Simulation summary

crystal, system, functional, remark, "log10(r_net / s⁻¹) per site at 150 °C, competing reactions neglected", "log10(r_net / s⁻¹) per site at 250 °C, competing reactions neglected", "log10(r_net / s⁻¹) per site at 350 °C, competing reactions neglected"
amorphous HfO2 with 6.7 OH per nm², "reaction [C5H7O2]* + HfCp2Cl2 → Cl* + [C5H7O2]Hf(C5H5)2Cl* (HfCp2Cl2 = dichlorobis(cyclopentadienyl)hafnium) at a full inhibitor layer of acetylacetone (enol) (bound by Hacac + OH* → C5H7O2* + H2O; 3.3 per nm²), 1.19 nm² cell, gas at 10 Pa", transition-state theory on rev-vdW-DF2//r2SCAN+rVV10, "not checked against measurements; from a constrained structure, not a true saddle; one patch of a glass that a learned potential made; the product can fall back, so it assumes a further step that takes 1 s; with estimated vibrations", -20.2, -16.4, -14.6